{"formula": "the reaction MoOBr* → MoBr* + O* on Mo(321)", "xc": "rev-vdW-DF2", "remark": "the barrier may be far too high, as the path may not begin at the reactant's lowest pose", "Mo-O distance in the transition state (breaking bond) [Å]": 2.58, "magnitude of the transition state's imaginary frequency (rigid slab) [cm-1]": 96, "net Bader charge on the adsorbate in the transition state [e]": -1.32, "zero-point correction to the forward barrier [eV]": -0.02}
{"formula": "*MoO(OH)N + *H → *MoON + *H2O over Mo/N-terminated β-phase Mo2N(001)", "xc": "rev-vdW-DF2", "remark": "the saddle is only one stage's, and another may be higher; DFT didn't follow the whole path", "Mo-O distance in the transition state (breaking bond) [Å]": 3.30, "O-H distance in the transition state (forming bond) [Å]": 0.98, "magnitude of the transition state's imaginary frequency (rigid slab) [cm-1]": 185, "net Bader charge on the adsorbate in the transition state [e]": -1.07, "zero-point correction to the forward barrier [eV]": 0.13}